Computed values

Formula, Symmetry, System, Method, Remark, Formation energy [eV]
iridium nickel silicide (IrNiSi), P4/nmm, "neutral V_Ir center, relative to the pure elements, supercell of 24 atoms", DFT (PBEsol), -, 0.57
Y6ScGaN8, P2/m, "neutral Y vacancy (site 3 of 4), 32-atom cell, from the pure elements", mBEEF, doubtful: it includes the strain energy of another functional's geometry, 8.87
AgHg2I5, P1, "neutral Ag vacancy, 32-atom cell, from the pure elements", DFT (r2SCAN), doubtful: it includes the strain energy of another functional's geometry, 1.15
Ge9Si5, Cm, "neutral V_Si center (site 4 of 5), 42-atom host supercell, Si-rich regime", MACE-MPA-0 (machine-learned potential), -, 2.33
WPt6Au intermetallic, P4/mmm, "neutral W_Au center, relative to the pure elements, supercell of 32 atoms", r2SCAN+SOC, doubtful: it includes the strain energy of another functional's geometry, -0.18
SrPd4Al8 intermetallic, C2/m, "neutral Pd_Al center (10-fold site), relative to the pure elements, supercell of 26 atoms", hybrid DFT (HSE06), doubtful: it includes the strain energy of another functional's geometry, -0.40
CrGa3 intermetallic, P42/mnm, "neutral V_Ga center (2-fold site), 32-atom host supercell, Ga-rich regime", DFT (PBEsol), doubtful, 2.35
InGa3P3Sb, Pm, "neutral In_P center (next to 4 Ga), relative to the pure elements, supercell of 32 atoms", SevenNet-0 (machine-learned potential), -, 1.43
strontium ruthenium aluminum oxide (SrRuAlO6), P312, "neutral Sr_i center, relative to the pure elements, supercell of 27 atoms", r2SCAN+D3(BJ), doubtful: it includes the strain energy of another functional's geometry, -5.76
Ti4V2C3N3, P4mm, "neutral Vac_Ti center (site 2 of 4), relative to the pure elements, supercell of 48 atoms", DFT (r2SCAN), -, 6.36
lead bismuth selenide (Pb7Bi4Se13), P-1, "neutral Se_Bi center (site 1 of 2), relative to the pure elements, supercell of 48 atoms", r2SCAN+rVV10, doubtful: it includes the strain energy of another functional's geometry, 1.98
LaPd7 intermetallic, Fm-3m, "neutral Pd_La center, 32-atom host supercell, Pd-rich regime", PET-OMat-S (machine-learned potential), -, 0.79
zirconium titanium sulfide (Zr2TiS6), P-3m1, "neutral Cu_i center, relative to the pure elements, supercell of 36 atoms", PET-OMat-S (machine-learned potential), doubtful: it includes the strain energy of another functional's geometry, -0.02
yttrium scandium indium nitride (YSc4InN6), P3m1, "neutral V_N center (site 1 of 6), relative to the pure elements, supercell of 36 atoms", PET-MAD-S 1.6+D3(BJ) (machine-learned potential), -, 4.40
nickel aluminum germanide (Ni4AlGe), Pmc21, "neutral V_Ge center, relative to the pure elements, supercell of 24 atoms", DFT (PBEsol), -, 2.75
LaIr2Al3 intermetallic, Cmcm, "neutral Al_La center, relative to the pure elements, supercell of 24 atoms", r2SCAN+SOC, doubtful: it includes the strain energy of another functional's geometry, 3.04
Mg3ZrPd4 intermetallic, P4/mmm, "neutral Zr_Pd center (8-fold site), relative to the pure elements, supercell of 32 atoms", mBEEF, doubtful: it includes the strain energy of another functional's geometry, 2.84
AlSCl, -, "neutral Cl_S center in a sheet, relative to the pure elements, supercell of 36 atoms", SevenNet-0 (machine-learned potential), -, 0.14
lanthanum yttrium lutetium oxide (La2Y3LuO9), P3m1, "neutral H_i center, relative to the pure elements, supercell of 45 atoms", hybrid DFT (HSE06), doubtful: it includes the strain energy of another functional's geometry, 2.28
Na4MgSi2Se6, C2, "neutral Se_Na center (site 1 of 4), relative to the pure elements, supercell of 26 atoms", DFT (r2SCAN), -, 4.05
calcium copper zinc germanide (Ca2CuZn4Ge3), P-4m2, "neutral Cu_i center, relative to the pure elements, supercell of 30 atoms", DFT (PBEsol), -, 1.03
Hf2TaAu intermetallic, P4/mmm, "neutral Ta_Hf center, relative to the pure elements, supercell of 32 atoms", PET-OMAD-S (machine-learned potential), doubtful: it relaxed to a cell whose proportions differ from the given one's by over 8%, 0.43
Ca4BiTe2I, I4/mmm, "neutral H_i center, relative to the pure elements, supercell of 32 atoms", hybrid DFT (HSE06), doubtful: it includes the strain energy of another functional's geometry, 1.54
hexagonal KLiSO4, -, "neutral V_O center (2-fold site), relative to the pure elements, supercell of 42 atoms", revTPSS, doubtful: it includes the strain energy of another functional's geometry, 2.90